DFT results

crystal & case & functional & remark & initial-state Hf 4f core-level shift (CLS) in binding energy due to the defect for a single atom at 3.5 Å from its centre (lower in value of 2 inequivalent sites there) [eV] & defect-induced initial-state Hf 4f binding-energy shift for one atom 3.5 Å from the defect center (higher-valued of 2 site types at that distance) [eV] \\
\hline
amorphous HfO₂ film with TiN(001) top and bottom electrodes and 5.2 × 10¹⁴ cm⁻² of extra oxygen & Al on Hf's site (3.1 Å into the amorphous HfO2 from the electrode's outer plane; nearest its centre are Al at 0.0 Å, O at 1.8 Å and O at 1.8 Å) in a stack & PBEsol on r2SCAN geometries & atoms' shifts narrowly missed their lab check; one small model of the interface; the stack has a lower, rebuilt form; includes a wider rearrangement of the stack & -0.24 & 0.07 \\